| crystal | case | theory | remark | result |
|---|---|---|---|---|
| perovskite BaZrO3 with 1 La for Ba and 1 N for O in 8 formula units | lowest arrangement found, stress-free, space group P1 | DFT (LDA) | not checked against measurements | computed VBM–CBM gap 2.39 eV |
| bilayer of GaSe-type GaInSe2 (Se-Ga-In-Se from the bottom) on SnSe2 in AbC BccB stacking | stacking notation starts at the bottom, capitals mark anions, common in-plane lattice imposed on the layers | HSE06 on r2SCAN+rVV10 geometries | not checked against measurements | computed VBM–CBM gap 1.12 eV |
| tetragonal (P42/nmc) Hf0.5Zr0.5O2 with Zn on 3.12% of the cation sites and compensating vacancies on 1.56% of the O sites | clamped to the polar phase's (111) plane at -2% biaxial strain, in its own lowest orientation, one quasi-random Zr16Hf15ZnO63 cell | HSE06 on r2SCAN+rVV10 geometries | not checked against measurements; the tetragonal cell is distorted, and is tetragonal only on average | computed VBM–CBM gap (counting any defect levels) 5.55 eV |
| Be/Ti co-doped zinc-blende GaN (4.17% Be and 4.17% Ti, as fractions of cation sites) | stress-free, Ga44Be2Ti2N48 SQS supercell, one configuration | DFT-PBEsol | the same calculation in HSE06 missed its lab check | computed VBM–CBM gap (counting any defect levels) 1.88 eV |
| wurtzite GaN with 8.33% Be and 8.33% Zr on the cation sublattice | zero stress, one Ga40Be4Zr4N48 SQS supercell, best unconstrained minimum-energy path found for switching 48 f.u. | HSE06 on r2SCAN+rVV10 geometries | - | computed VBM–CBM gap (at the transition state) 3.02 eV |
| rs-Al0.67Sc0.33N with 2.08 cation% Ca and 2.08 cation% Si | stress-free, Al30Sc16SiCaN48 SQS supercell, one configuration | DFT-PBEsol | the same calculation in HSE06 missed its lab check | computed VBM–CBM gap (counting any defect levels) 1.10 eV |
| wurtzite AlN with 16.7% Zn and 16.7% Zr on the cation sublattice | (0001) film, ε_xx = ε_yy = 0%, single SQS cell (Al32Zn8Zr8N48), lowest unconstrained switching pathway found, 48 f.u. switched | HSE06 on r2SCAN+rVV10 geometries | - | computed VBM–CBM gap (at the transition state) 2.85 eV |
| wurtzite AlN:Ca (6.25% of cation sites) with compensating N vacancies (2.08% of N sites) | stress-free, Al45Ca3N47 SQS supercell, one configuration | HSE06 on r2SCAN+rVV10 geometries | this method missed its lab check | computed VBM–CBM gap (counting any defect levels) 2.69 eV |